Simulation summary

* alpha-TiAu, As substituting for Ti (As_Ti), 1 in 16: r2SCAN meta-GGA DOS near E_F (about ±0.4 eV) 0.540 states/eV per atom
* orthorhombic Nb3VRh4In2 (Amm2): vdW-DF-cx (remark: doubtful: the average over energy may be far from the value at the Fermi level itself, and can even change the other way) DOS near E_F (about ±0.4 eV) 0.848 states/eV per atom
* tetragonal CaFeO2 (P4/mmm): AM05 DOS near E_F (about ±0.4 eV) 0.639 states/eV per atom, electron spin polarization in an energy window around E_F -99.26 %, largest single-site spin moment (m_max) 3.466 Bohr magnetons
* tetragonal Ni5Sn7 (I4mm), In substituting for Sn (In_Sn) (site 3 of 3), 1 in 21: DFT-LDA DOS near E_F (about ±0.4 eV) 0.437 states/eV per atom
* rhombohedral La3BiO (R-3m), Ge substituting for Bi (Ge_Bi), 1 in 7: optPBE-vdW DOS near E_F (about ±0.4 eV) 1.087 states/eV per atom
* LaCr6S8 (R-3): HSE06 hybrid DFT DOS near E_F (about ±0.4 eV) 0.278 states/eV per atom
* orthorhombic Sr2Pd4CuGe3 (C222), Au substituting for Pd (Au_Pd) (site 2 of 3), 1 in 12: r2SCAN meta-GGA DOS near E_F (about ±0.4 eV) 0.485 states/eV per atom
* triclinic Ni5SbGe2S8 (P1), close pair: DFT (PBEsol) DOS near E_F (about ±0.4 eV) 0.625 states/eV per atom
* monoclinic ordered Ba2.5Sr2.5Mg (C2/m): mBEEF DOS near E_F (about ±0.4 eV) 1.307 states/eV per atom
* trigonal ordered HfSe1.25Te0.75 (P3m1): HSE06+D3(BJ) (remark: doubtful: the average over energy may be far from the value at the Fermi level itself, and can even change the other way) DOS near E_F (about ±0.4 eV) 0.101 states/eV per atom
* tetragonal Zr5Fe2Pd (I4/mcm): DFT (PBEsol) DOS near E_F (about ±0.4 eV) 1.010 states/eV per atom
* Y4Rh3Au (P4/mmm), Lu substituting for Y (13-fold site), 1 in 16: DFT (PBEsol) DOS near E_F (about ±0.4 eV) 0.550 states/eV per atom